When HCl-induced Ge–N bond rupture in the oxidized germanium nitride surface model GeF<sub>3</sub>-NH<sub>2</sub> under aqueous conditions (3 further explicit waters, etchant at 1 mol/L, its parts already together, associative path) is calculated with ωB97M-V/SMD//B3LYP-D4 (remark: this method missed its lab check; no saddle was found, so a constrained structure stands in for it), the Gibbs energy of the first transition state relative to the separated reactants (Ge-Cl forms, 25 °C) is 31.1 kJ/mol.
We ran r2SCAN-D4/SMD//B3LYP-D4 on Si–F bond cleavage in Si(OH)<sub>3</sub>-F by H2O in aqueous solution (1 further explicit water, in pure water, associative path) (remark: this method missed its lab check; in ωB97M-V/SMD it lies below a neighboring minimum, so is no barrier from that side) and found that its Gibbs energy of the first transition state relative to the separated reactants (Si-O forms, 25 °C) is 32.4 kJ/mol.
We ran r2SCAN-D4/SMD//B3LYP-D4 on Si–C bond breaking by F⁻ in aqueous solution for SiF<sub>3</sub>–CH<sub>2</sub>NH<sub>2</sub>, a cluster model of an unexposed or plasma-treated low-k dielectric film (3 further explicit waters, etchant at 1 mol/L, associative path) (remark: this method missed its lab check; no saddle was found, so a constrained structure stands in for it) and found that its Gibbs energy of the first transition state relative to the separated reactants (Si-O forms and H transfer, 25 °C) is 38.0 kJ/mol.
We ran PBE0-D3(BJ)/SMD//B3LYP-D4 on the aqueous cleavage of the Si-Si bond of SiH(SiH3)F-SiH3 (a cluster model of silicon) by acid hydrolysis with H3O⁺ (3 further explicit waters, etchant at 1 mol/L, associative path) (remark: this method missed its lab check; no saddle was found, so a constrained structure stands in for it; probably too high, as the hydronium must stay beside the bond) and found that its Gibbs energy of the first transition state relative to the separated reactants (Si-O forms, 25 °C) is 74.5 kJ/mol.
We ran DLPNO-CCSD(T)/CBS//B3LYP-D4 plus ωB97M-V/SMD solvation on cleavage of the Si-Si linkage in the Si cluster model SiH<sub>3</sub>-SiH<sub>3</sub> by aqueous F⁻ (1 further explicit water, etchant at 1 mol/L, associative path) (remark: this method missed its lab check; in ωB97M-V/SMD it lies below a neighboring minimum, so is no barrier from that side; with so few waters the separated reactants lie too high, so the etchant seems too reactive) and found that its Gibbs energy of the first transition state relative to the separated reactants (Si-F forms, 25 °C) is 24.4 kJ/mol.
When the aqueous cleavage of the Si-C bond of SiF3-CH2CH2SiH3 (a cluster model of SiC or SiCO) by acid hydrolysis with H3O⁺ (3 further explicit waters, etchant at 1 mol/L, associative path) is calculated with LC-ωPBE-D3(BJ)/SMD//B3LYP-D4 (remark: this method missed its lab check; in ωB97M-V/SMD it lies below a neighboring minimum, so is no barrier from that side; probably too high, as the hydronium must stay beside the bond), the Gibbs energy of the first transition state relative to the separated reactants (Si-O forms, 25 °C) is 65.3 kJ/mol.
When the aqueous oxidation of the Si-Si bond of SiH2(SiH3)-SiH3 (a cluster model of silicon) by H2O2 (4 further explicit waters, etchant at 1 mol/L, multistep oxidation) is calculated with r2SCAN-D4/SMD//B3LYP-D4 (remark: this method missed its lab check; in ωB97M-V/SMD it lies below a neighboring minimum, so is no barrier from that side), the Gibbs energy of the first transition state relative to the separated reactants (Si-O forms and 2 H transfers, 25 °C) is 76.9 kJ/mol.
When aqueous H<sub>3</sub>PO<sub>4</sub> attack breaking the Si-O bond of Si(C<sub>6</sub>H<sub>5</sub>)(OH)<sub>2</sub>-OSiH<sub>3</sub> (cluster model of a low-k dielectric film or a silane monolayer) (3 further explicit waters, etchant at 1 mol/L, associative path) is calculated with LC-ωPBE-D3(BJ)/SMD//B3LYP-D4 (remark: this method missed its lab check; in ωB97M-V/SMD it lies below a neighboring minimum, so is no barrier from that side), the Gibbs energy of the first transition state relative to the separated reactants (Si-O forms, 25 °C) is 54.8 kJ/mol.